DFT results

MnNi₂Se₄ (C2/m) by r2SCAN+rVV10 -> largest atom-resolved magnetic moment 3.74 μ_B, saturation magnetic polarisation Js 0.19 T, absolute value of the spin polarization at EF 40 %, energy change from FM to the most stable non-FM ordering 14 meV per magnetic atom
Fe₂LiO₆Ti (P1) by r²SCAN -> crystal density 4.44 g cm⁻³, cohesive energy 5.42 eV/atom
Ti5SiSb2 (I4/mcm) by r²SCAN -> crystal density 6.14 g cm⁻³, energy above the convex hull of competing phases -36 meV per atom, cohesive energy 4.85 eV/atom, electronic density of states at the Fermi level N(EF) 0.79 per eV per atom
Li3Ni2Ga3 (Pn-3m) by r²SCAN -> mean atomic volume 12.4 Å³/atom
S₃Zr₂ (P6₃/mmc) by r2SCAN+rVV10 -> crystal density 4.38 g cm⁻³, cohesive energy 6.00 eV/atom, electronic density of states at the Fermi level N(EF) 0.182 per eV per atom [observed: S3Zr2 (phase not stated): density = 4.29 g/cm³]
MnPtO4 (I41md), element: Mn by r2SCAN+U -> Mn EFG Vzz 2.47 10²¹ V/m², EFG asymmetry parameter η at Mn 0.19, CQ(⁵⁵Mn) 19.73 MHz, highest ⁵⁵Mn NQR frequency 5.88 MHz
S₄TaTl₃ (I4̄3m) by HSEsol -> computed band gap 3.14 eV [observed: band gap = 2.6 eV]
NiTe (R3m) by r²SCAN -> E_f -0.19 eV/atom [observed: NiTe (NiAs type, P63/mmc): formation enthalpy = -8.52 kcal/mol (298 K)]